With r2SCAN+rVV10, we obtain for ordered Sc₀.₅Al₀.₅N (P3m1) a volume of 12 Å^3/atom.